When Rb$_2$Pt$_3$Te$_4$ (space group No. 70) (temperature: 300) is calculated with self-consistent phonons (a learned potential corrected by PBEsol, on DFT's structure as the potential relaxed it when warm), the lowest static phonon frequency in the superlattice at 300 K (SCPH, PBEsol-corrected potential) is 8 cm^-1, the lowest static phonon frequency among modes that double the unit cell at 300 K from SCPH using a potential corrected to PBEsol is 8 cm^-1, the lowest static ω$_{opt}$(Γ) (SCPH, 300 K, PBEsol-corrected potential) is 12 cm^-1, the anharmonicity measure σ at 300 K including zero-point motion (SCPH, PBEsol-corrected potential) is 0.25, the V(300 K) from SCPH with a PBEsol-corrected MLIP is 31.70 Å³ per atom and the vibrational Helmholtz free energy F$_{vib}$ at T = 300 K from SCPH calculations with a PBEsol-corrected interatomic potential is -72.5 meV per atom.